Calculated properties

Crystal; Space group; Case; Theory; Remark; Result
CuAgCdSiS2Te2; C2; -; M08-SO; -; calculated band gap 2.8 eV
K3NbSe2Te2; Fmm2; (110) facet, 12.1 Å slab; HISS; -; electron affinity 3.4 eV
MgCd5S4Te2; Cm; neutral V_S (site 2 of 4), 36 atoms per supercell; M06-2X; -; "calculated widest gap near the Fermi level 4.340 eV; calculated gap between filled and empty levels 4.340 eV"
Mg2Rh3Ge2; R-3m; neutral Ge_Rh (14-fold site), 28-atom supercell, elemental reference states; r²SCAN; -; defect formation energy 2.0 eV
ordered Sc0.375Ga0.25Al0.375N; P3m1; neutral V_Al (site 3 of 3), 64 atoms per supercell; DFT-LDA; doubtful: the moment doesn't fit the electron count, so bands are partly filled on this k-mesh; "net spin moment of the cell 1.414 μB; largest spin moment on one atom 0.522 μB"
IrSn; P-3m1; Hf_Sn, 1/18 substitution; r²SCAN; -; density of states within about 0.4 eV of the Fermi level 0.399 states/eV per atom
Ga4Al3As7; C2; neutral As vacancy (site 4 of 4), 56-atom cell; HSE; -; "calculated widest gap near the Fermi level 0.948 eV; calculated gap between filled and empty levels 0.000 eV"
YScTa2Ir4Sb2P2; Pm; -; MVS; -; calculated band gap 1.1 eV
Rh2Ni5Al7; P2/m; neutral V_Al (site 4 of 4), 28-atom supercell, elemental reference states; MACE-MPA-0 (machine-learned potential); -; defect formation energy 2.4 eV
pyrite-type GeN2; -; W_Ge, 1/8 substitution; DD-PBE0; -; "calculated widest gap near the Fermi level 1.172 eV; calculated gap between filled and empty levels 1.172 eV; net spin moment of the cell 2 μB; largest spin moment on one atom 1.083 μB"
ordered Al2S2Te0.5Se0.5; Cm; -; PBEsol+D3; -; calculated band gap 0.9 eV
Sc6O5; C2/m; F_O (site 3 of 3), 1/15 substitution; r2SCAN+D3(BJ)-ATM; doubtful: it includes the strain energy of another functional's geometry; substitution energy 2.2 eV
BiSBr; P2_1/m; sheet, 1 ML; rVV10; -; ionization potential 6.7 eV
ScHfIr2; Cmmm; -; DFT-LDA; -; density of states within about 0.4 eV of the Fermi level 0.566 states/eV per atom
TaRu2Fe; Fm-3m; neutral V_Ru, 32-atom supercell, elemental reference states; r²SCAN; -; defect formation energy 2.3 eV
Ba2SrIn3Sn3H3; R3; -; GGA-PBEsol; -; volume 25 Å³ per atom